Re2MoO9 (space group P4/mmm)
functional: HSEsol
theoretical bandgap energy: 0.00 eV

B2 FeAl, uniaxial strain ε = +1% along [001]
functional: EAM (force field)
remark: without LO-TO splitting
highest-frequency Γ mode without LO–TO splitting: 266 1/cm

InBi (space group Pmmn), -3% biaxial strain in the (001) plane, other dimensions held
functional: r²SCAN+D4
electronic density of states at the Fermi level N(EF): 0.382 states/eV per atom

Au3Cu5In8 (space group P-3m1)
functional: DFT (PBEsol)
DOS within ~0.4 eV of EF: 0.406 states/eV per atom

Hg6Si2O7, sheet, +2.4% uniaxial strain along a shortest lattice vector, other dimensions held
functional: DFT (PBE)
strain-induced change in total energy: 1.282 meV/atom
in-plane uniaxial stress (+ tensile, − compressive): 0.597 N/m

FeAu2Ni (space group P4/mmm)
functional: EAM (force field)
remark: not the ground state; without LO-TO splitting
highest-frequency Γ mode without LO–TO splitting: 204 1/cm

ordered Cs0.5K0.5F (space group P4/mmm), with the lattice vectors of CsRbF2
functional: HSE06@PBE
theoretical bandgap energy: 6.94 eV

TaWN2 (space group P3m1), uniaxial strain ε = -2% along [0001]
functional: DFT (r2SCAN)
unit cell dimension a: 3.085 Å
unit cell dimension c: 6.049 Å
density: 13.08 g/cm³
average nearest-neighbor distance ⟨dNN⟩: 1.954 Å
shortest bond length from Ta to its first coordination sphere: 1.961 Å
d_max from Ta to its first coordination shell: 2.060 Å